DFT results

[OFR2] tetragonal Mg₂CdZnSe₄ in No. 115: electron band mass = 0.16 m0
[PET-MAD-S 1.6 (machine-learned potential)] tetragonal AgCu₂ in No. 140: mean atomic volume = 14.9 A^3/atom
[DFT-HSE06] trigonal CrCdAlF₆ in No. 149 (remark: without LO-TO splitting): top zone-centre optical mode = 503 cm-1
[DFT (LDA)] cubic AuNi₃ in No. 221: heat of formation = 0.09 eV/atom
[DFT (LDA)] orthorhombic Rb₂In₄IClBr₄ in No. 65: heat of formation = -1.13 eV/atom
[DFT (LDA)] orthorhombic Nb₃Fe₃Ni₃InGa₂ in No. 44: magnetization M = 0.31 μB per atom
[DFT-r2SCAN] AlN in F-43m: G_Hill = 133.8 GPa, polycrystalline Young's modulus (Hill) = 331.9 GPa, elastic stiffness coefficient c11 = 311.5 GPa, elastic stiffness coefficient c12 = 163.6 GPa, elastic stiffness coefficient c44 = 198.9 GPa, νH = 0.240; vs experiment: AlN (P63mc): shear modulus = 131 GPa, Young's modulus = 345 GPa (bulk value), Poisson's ratio = 0.25 (ceramic, 298 K)
[DFT-PBEsol] NaHI2 in I4/mcm: heat of formation = -0.76 eV/atom